Calculated properties

amorphous HfF4, reaction Hf(acac)3* + F* + Hacac(g) → Hf(acac)4* + HF(g) at a top Hf atom (originally bonded to 6 F), 1.39 nm² cell; r2SCAN+rVV10 (remark: not checked against measurements; a state may be metastable; crowded by its periodic images; includes a rearrangement of the surface; one site of one small amorphous model); ligand-uptake reaction energy 0.77 eV
bare (010) surface of β-Ga2O3, reaction GaCl3* + PMe3(g) → GaCl3(PMe3)* at a top Ga atom (originally bonded to 3 O), 1.37 nm² cell; rev-vdW-DF2//r2SCAN+rVV10 (remark: not checked against measurements; a state may be metastable; the surface is metastable, as it has a lower form); ligand-uptake reaction energy -1.02 eV
β-PbF2(111), reaction Pb* + F* + Sn(acac)2(g) → Pb(acac)* + SnF(acac)(g) at a top Pb atom (originally bonded to 7 F), 1.35 nm² cell; RPBE//r2SCAN+rVV10 (remark: not checked against measurements); ligand-uptake reaction energy 1.06 eV
(11-20) face of alpha-AlF3, reaction Al* + F* + H2(g) → AlH* + HF(g) at a top Al atom (originally bonded to 5 F), 1.39 nm² cell; HSE06-D3(BJ)//r2SCAN+rVV10 (remark: not checked against measurements); ligand-uptake reaction energy 1.56 eV
bare amorphous Al2O3, reaction Al(acnac)2* + Hacnac(g) → Al(acnac)3* + H* (on O) (acnac = 4-iminopent-2-en-2-olate) at a top Al atom (originally bonded to 3 O), 1.11 nm² cell; ωB97M-V//r2SCAN+rVV10 (remark: not checked against measurements; a state may be metastable; crowded by its periodic images; one patch of a glass that a learned potential made); ligand-uptake reaction energy -1.30 eV
adsorbate-free hexagonal La2O3(0001) surface, reaction La(hfac)2* + Hhfac(g) → La(hfac)3* + H* (on O) at a top La atom (originally bonded to 6 O), 1.20 nm² cell; rev-vdW-DF2//r2SCAN+rVV10 (remark: not checked against measurements; a state may be metastable; crowded by its periodic images); ligand-uptake reaction energy -1.87 eV
fluorinated m-HfO2(-111), F areal density 18.3 × 10¹⁴ cm⁻², reaction Hf(OCH3)2* + F* + CH3OH(g) → Hf(OCH3)3* + HF(g) at a top Hf atom (originally bonded to already come out onto the surface, 6.3 Å from its site, and has 6 F), in a rebuilt form of the surface, 1.31 nm² cell; r2SCAN+rVV10 (remark: not checked against measurements; includes a rearrangement of the surface; the surface has many rebuilt forms, and lower ones may exist; the surface is metastable, as it has a lower form); ligand-uptake reaction energy 0.21 eV
(010) YF3, reaction Y(hfac)2* + F* + Hhfac(g) → Y(hfac)3* + HF(g) at a top Y atom (originally bonded to 8 F), 1.66 nm² cell; rev-vdW-DF2//r2SCAN+rVV10 (remark: not checked against measurements; a state may be metastable; crowded by its periodic images); ligand-uptake reaction energy 1.49 eV
(100)-oriented δ-ZnCl2 surface, reaction Zn* + NMe3(g) → Zn(NMe3)* at a top Zn atom (originally bonded to 4 Cl), 1.82 nm² cell; RPBE//r2SCAN+rVV10 (remark: not checked against measurements); ligand-uptake reaction energy 0.00 eV
clean (10-10) facet of wurtzite-structure ZnO, reaction Zn(SCH3)* + CH3SH(g) → Zn(SCH3)2* + H* (on O) at a top Zn atom (originally bonded to 3 O), 1.34 nm² cell; ωB97M-V//r2SCAN+rVV10 (remark: not checked against measurements; a state may be metastable); ligand-uptake reaction energy -1.84 eV
(0001) LaF3, reaction LaCl2* + F* + HCl(g) → LaCl3* + HF(g) at a top La atom (originally bonded to 9 F), 1.33 nm² cell; HSE06-D3(BJ)//r2SCAN+rVV10 (remark: not checked against measurements); ligand-uptake reaction energy -0.27 eV
InF3(01-12), reaction InBr* + F* + HBr(g) → InBr2* + HF(g) at a top In atom (originally bonded to 6 F), 1.17 nm² cell; rev-vdW-DF2//r2SCAN+rVV10 (remark: not checked against measurements; a state may be metastable); ligand-uptake reaction energy -0.12 eV
fluorinated bixbyite In2O3(111), with 3.4 F per nm², reaction In(hfac)* + F* + Hhfac(g) → In(hfac)2* + HF(g) at a top In atom (originally bonded to 3 O and 3 F), 1.78 nm² cell; rev-vdW-DF2//r2SCAN+rVV10 (remark: not checked against measurements; a state may be metastable); ligand-uptake reaction energy 0.56 eV
(100) HfF4, reaction Hf(NMe2)3* + F* + HNMe2(g) → Hf(NMe2)4* + HF(g) at a top Hf atom (originally bonded to 6 F), 1.52 nm² cell; HSE06-D3(BJ)//r2SCAN+rVV10 (remark: not checked against measurements; a state may be metastable); ligand-uptake reaction energy 0.63 eV
fluorinated (110) face of rutile-phase SnO2 carrying 9.3 fluorine atoms per square nanometer, reaction Sn* + F* + H2(g) → SnH* + HF(g) at a top Sn atom (originally bonded to 5 O and 1 F), 1.29 nm² cell; HSE06-D3(BJ)//r2SCAN+rVV10 (remark: not checked against measurements; a state may be metastable; sensitive to the slab's thickness); ligand-uptake reaction energy 0.23 eV
(110) MgF2, reaction Mg* + F* + HNMe2(g) → Mg(NMe2)* + HF(g) at a top Mg atom (originally bonded to 5 F), 1.58 nm² cell; HSE06-D3(BJ)//r2SCAN+rVV10 (remark: not checked against measurements); ligand-uptake reaction energy 2.39 eV